First-principles data

We ran RPBE on rescaled r²SCAN geometries on decohesion at a (100) layer of titanium atoms substituting for molybdenum in Mo (molybdenum) [#229] (2.52 Ti per nm² or 1 per 4 primitive cells of the plane, neutral cell, cut between atomic planes 1.58 Å apart) (remark: not checked against measurements; may be of another magnetic state) and found that its change in the rigid work of separation per Ti atom (from the pure crystal's) is -0.28 eV, its peak traction (in rigid separation, estimated at r2SCAN's peak opening) is 37.2 GPa and its relative change in the peak traction (from the pure crystal's, estimated at r2SCAN's peak opening) is 0.2 %.